First-principles data

K2FeF4 [I4/mmm] | r2SCAN+U | formation energy -2.8 eV/atom
CsNiF4 [Pmma] | r2SCAN+U | largest atomic moment 0.89 μB | magnetisation 0.00 T | lead of parallel spins over the best other order -16 meV per magnetic atom
MgMn2Ga4 [P4/mbm] | r2SCAN | volume 16 Å³/atom
RbP$_4$N$_7$ [Pnma] | r2SCAN+rVV10 | bulk modulus 138 GPa
RbAuCl2 [C2/m] | r2SCAN+rVV10 | density 4.93 g/cm³ | energy above competing phases 76 meV/atom | cohesive energy 3.07 eV/atom
ZrTi$_2$N$_3$I$_3$ [Pmmn] | PBE | formation energy -1.2 eV/atom
BeZrN$_2$ [P3m1] | r2SCAN | volume 11 Å³/atom
GdCo(NH$_2$)$_6$ [R$\bar{3}$] | r2SCAN+rVV10 | volume 7 Å³/atom
half-Heusler LuNiBi [F$\bar{4}$3m] | r2SCAN | formation energy -0.7 eV/atom
W$_3$S$_{16}$ [P1] | r2SCAN+rVV10 | formation energy -0.4 eV/atom
Mg3Sb2 [P-3m1] | r2SCAN | density 4.01 g/cm³ | energy above competing phases 21 meV/atom | cohesive energy 2.54 eV/atom; vs experimental value: density 4.088 g/cm³ (α)
K5Mo11O31 [P1] | r2SCAN+U | density 4.83 g/cm³ | states at Fermi level 0.07 per eV per atom